AgCaLi3SeI4 [P3m1]
functional: r2SCAN
net spin moment: 0.00 μ_B/atom

Sr2YF7 [Cm]
functional: r2SCAN
net spin moment: 0.00 μ_B/atom

Ga2SiO5 [Pnma]
functional: r2SCAN+rVV10
net spin moment: 0.00 μ_B/atom

Mg3La2Ge3 [P2/m]
functional: r2SCAN
net spin moment: 0.00 μ_B/atom